First-principles data

| formula | case | method | remark | result |
|---|---|---|---|---|
| gas-phase protolysis TiCp(OH)2Cl + H2O → TiCp(OH)3 + HCl | - | CCSD(T)//ωB97X-D3(BJ) | the same calculation in ωB97M-V missed its lab check on activation energies; the saddle lies below the separated products; its basis overbinds saddles with such heavy atoms, so the barrier is probably too low | activation enthalpy at 298 K relative to the separated reactants on the singlet surface 25.4 kJ/mol |
| the gas-phase protolysis W(CH3)6 + HCOOH → W(HCOO)(CH3)5 + CH4 | - | ωB97M-V//ωB97X-D3(BJ) | this method missed its lab check on activation energies | activation enthalpy at 298 K relative to the separated reactants on the singlet surface 9.7 kJ/mol |
| gas-phase protolysis WH2Cp2 + CH3SH → WH(CH3S)Cp2 + H2 | - | PBE0-D3(BJ)//ωB97X-D3(BJ) | the same calculation in ωB97M-V missed its lab check on activation energies | activation enthalpy at 298 K relative to the separated reactants on the singlet surface 196.6 kJ/mol |
| gas-phase protolysis Ni(CH2CHCH2)Cp + CH3CH(CH3)OH → Ni(CH3CH(CH3)O)Cp + CH3CHCH2 | - | PW6B95-D3(BJ)//ωB97X-D3(BJ) | the same calculation in ωB97M-V missed its lab check on activation energies; spin-contaminated | activation enthalpy at 298 K relative to the separated reactants on the singlet surface 69.7 kJ/mol |
| gas-phase abstraction pathway from HfCl4 + GeH3 to HfCl3 + GeH3Cl | - | PW6B95-D3(BJ)//ωB97X-D3(BJ) | the same calculation in ωB97M-V missed its lab check on activation energies; the saddle lies below the separated products; a lower saddle may exist; strong spin-orbit coupling is left out | activation enthalpy at 298 K relative to the separated reactants on the doublet surface 64.0 kJ/mol |
| the gas-phase protolysis InH(CH3)2 + H2 → InH2(CH3) + CH4 | - | PBE0-D3(BJ)//ωB97X-D3(BJ) | the same calculation in ωB97M-V missed its lab check on activation energies | activation enthalpy at 298 K relative to the separated reactants on the singlet surface 127.3 kJ/mol |
| the gas-phase oxidative addition Rh(EtCp) + CH3CH2I → Rh(C2H5)(EtCp)I | - | r2SCAN-D4//ωB97X-D3(BJ) | the same calculation in ωB97M-V missed its lab check on activation energies; backside and radical paths weren't searched | H(TS) − H(separated reactants) at 298 K on the triplet (S = 1) surface -92.4 kJ/mol |
| gas-phase reaction Hf(CH3O)3Cp + SiH(OSiH3)3 → HfH(CH3O)3 + Si(OSiH3)3(cyclo[CHCHCHCHCH]) | second reactant: a molecular model of a hydride; surface modeled: silica | PBE0-D3(BJ)//ωB97X-D3(BJ) | not checked against measurements; the saddle lies below the separated products; another of the model's groups binds in the highest saddle, which may lie too low | activation enthalpy at 298 K relative to the separated reactants on the singlet surface 90.6 kJ/mol |
| bimolecular gas-phase O-transfer step from Co(CH2CHCH2)(CO)2 + N2O to CoO(CH2CHCH2)(CO)2 + N2 | - | PBE0-D3(BJ)//ωB97X-D3(BJ) (ωB97X-V for some structures) | the same calculation in ωB97M-V missed its lab check on activation energies; spin-contaminated; a far lower saddle may exist | activation enthalpy at 298 K relative to the separated reactants on the singlet surface 131.6 kJ/mol |
| gas-phase protolysis TaH3Cp2 + HCOOH → TaH2(HCOO)Cp2 + H2 | - | PW6B95-D3(BJ)//ωB97X-D3(BJ) | the same calculation in ωB97M-V missed its lab check on activation energies | activation enthalpy at 298 K relative to the separated reactants on the singlet surface 77.7 kJ/mol |
| gas-phase conversion of VCl4 to V(SiCl3)Cl3 via silylation by Si2Cl6 with release of SiCl4 | - | r2SCAN-D4//ωB97X-D3(BJ) | not checked against measurements | activation enthalpy at 298 K relative to the separated reactants on the doublet surface 216.0 kJ/mol |
| gas-phase oxidative addition Ir(hfac)(CO)2 + N2H4 → Ir(hfac)(NH2)2(CO)2 | hfac: hexafluoroacetylacetonate | PW6B95-D3(BJ)//ωB97X-D3(BJ) | the same calculation in ωB97M-V missed its lab check on activation energies; spin-contaminated | activation enthalpy at 298 K relative to the separated reactants on the singlet surface 170.5 kJ/mol |
| gas-phase conversion of RuCl3F to RuCl2F2 via protonolysis by HF with release of HCl | - | r2SCAN-D4//ωB97X-D3(BJ) | the same calculation in ωB97M-V missed its lab check on activation energies; a ground state's spin is unsure; spin-contaminated | activation enthalpy at 298 K relative to the separated reactants on the singlet surface 22.6 kJ/mol |
| the gas-phase protolysis WBr5 + H2O2 → W(OOH)Br4 + HBr | - | r2SCAN-D4//ωB97X-D3(BJ) | the same calculation in ωB97M-V missed its lab check on activation energies; strong spin-orbit coupling is left out | activation enthalpy at 298 K relative to the separated reactants on the doublet surface -4.1 kJ/mol |
| gas-phase conversion of In(CH3)(NH2)2 to In(NH2)3 via protonolysis by NH3 with release of CH4 | - | PBE0-D3(BJ)//ωB97X-D3(BJ) | the same calculation in ωB97M-V missed its lab check on activation energies | activation enthalpy at 298 K relative to the separated reactants on the singlet surface 92.7 kJ/mol |
| gas-phase oxidative addition of N2H4 to Ir(Me-amd)(CO)2, giving Ir(Me-amd)(NH2)2(CO)2 | Me-amd: N,N'-dimethylacetamidinate | r2SCAN-D4//ωB97X-D3(BJ) | the same calculation in ωB97M-V missed its lab check on activation energies; spin-contaminated | activation enthalpy at 298 K relative to the separated reactants on the singlet surface 152.4 kJ/mol |
| gas-phase ligand exchange via proton transfer Rh(CH2CHCH2)(CO)2 + CH3C(O)OH → Rh(CH3C(O)O)(CO)2 + CH3CHCH2 | - | ωB97M-V//ωB97X-D3(BJ) | this method missed its lab check on activation energies; part of the path wasn't followed, so the barrier may be higher | activation enthalpy at 298 K relative to the separated reactants on the singlet surface 67.6 kJ/mol |
| gas-phase conversion of Hf(CH3O)2(NH2)2 to Hf(CH3O)(NH2)3 via protonolysis by NH3 with release of CH3OH | - | ωB97M-V//ωB97X-D3(BJ) | this method missed its lab check on activation energies; the saddle lies below the separated products | activation enthalpy at 298 K relative to the separated reactants on the singlet surface 18.9 kJ/mol |
| the gas-phase protolysis HfF4 + HBr → HfBrF3 + HF | - | PW6B95-D3(BJ)//ωB97X-D3(BJ) | the same calculation in ωB97M-V missed its lab check on activation energies; the saddle lies below the separated products | activation enthalpy at 298 K relative to the separated reactants on the singlet surface 14.8 kJ/mol |
| gas-phase conversion of SnClF3 to SnF4 via protonolysis by HF with release of HCl | - | CCSD(T)//ωB97X-D3(BJ) | the same calculation in ωB97M-V missed its lab check on activation energies; its basis overbinds saddles with such heavy atoms, so the barrier is probably too low | activation enthalpy at 298 K relative to the separated reactants on the singlet surface 54.6 kJ/mol |
| Mo(C6H6)(CO)2 + H2O → MoH(C6H6)(OH)(CO)2 (gas phase, oxidative addition) | - | PBE0-D3(BJ)//ωB97X-D3(BJ) | the same calculation in ωB97M-V missed its lab check on activation energies | activation enthalpy at 298 K relative to the separated reactants on the singlet surface 26.7 kJ/mol |
| gas-phase reaction between MoOCl4 and HBr yielding the addition product Mo(OH)BrCl4 | - | PW6B95-D3(BJ)//ωB97X-D3(BJ) | not checked against measurements | activation enthalpy at 298 K relative to the separated reactants on the singlet surface 95.7 kJ/mol |
| MoOCl3(g) + CH3CH(CH3)OH(g) → MoO(CH3CH(CH3)O)Cl2(g) + HCl(g) | - | ωB97M-V//ωB97X-D3(BJ) | this method missed its lab check on activation energies; the saddle lies below the separated products | activation enthalpy at 298 K relative to the separated reactants on the doublet surface -26.6 kJ/mol |
| MoOCl3(g) + (CH3)3CNH2(g) → MoO((CH3)3CNH)Cl2(g) + HCl(g) | - | ωB97M-V//ωB97X-D3(BJ) | this method missed its lab check on activation energies | activation enthalpy at 298 K relative to the separated reactants on the doublet surface 17.3 kJ/mol |